DFT-PBEsol run on CaLa2TiP4 (space group P2/m) finished: average DOS within approximately ±0.2 eV of the Fermi level = 0.228 states/eV per atom
MS-B86bl run on Nb6FeBi2 (space group P-62m) finished: average DOS within approximately ±0.2 eV of the Fermi level = 0.755 states/eV per atom
DFT-r2SCAN run on Co2RhNi2Al5 (space group Amm2) finished: average DOS within approximately ±0.2 eV of the Fermi level = 0.498 states/eV per atom
DFT-PBEsol run on ScNi2Al5 (space group Immm) finished: average DOS within approximately ±0.2 eV of the Fermi level = 0.328 states/eV per atom